Calculated properties

## hexagonal Ni₅Si (P6̄2m), (101̄0) slab, 3.7 Å film
PBEsol+DMFT results
largest local d moment surviving at long times in the paramagnet: 0.384 Bohr magnetons
maximum instantaneous local moment of a d shell: 1.011 Bohr magnetons
quasiparticle mass enhancement 1/Z: 2.593

## Mg9La17Y (I4mm)
r2SCAN+SOC results
near-Fermi-level density of states (DOS, window half-width ≈ 0.4 eV): 1.157 states/eV per atom

## orthorhombic WPd₃ (Fmmm)
DFT (r2SCAN) results
average volume per atom: 14.8 Å3/atom

## orthorhombic CaNi₂P₄ (Fddd), (100) slab, 5.1 Å film
hybrid DFT (HSE06) results
remark: doubtful: it includes the strain energy of another functional's geometry
E_surf: 0.83 J/m2

## In2GaP3 (Pmm2), neutral In vacancy (site 1 of 3), 24-atom cell
AM05 results
remark: doubtful
calculated width of the largest electronic gap close to E_F: 0.653 eV

## cubic YbAl₂ (Fd3̄m), neutral vacancy on the aluminum sublattice (V_{Al}), 24-atom cell
optB86b-vdW results
near-Fermi-level density of states (DOS, window half-width ≈ 0.4 eV): 0.474 states/eV per atom

## monoclinic In₂Al (C2/c)
vdW-DF3-opt1 results
remark: doubtful
near-Fermi-level density of states (DOS, window half-width ≈ 0.4 eV): 0.410 states/eV per atom

## tetragonal Hg₂ZnTe₃ (I4̄m2), (100) slab, 11.2 Å film
DFT (r2SCAN) results
E_surf: 0.20 J/m2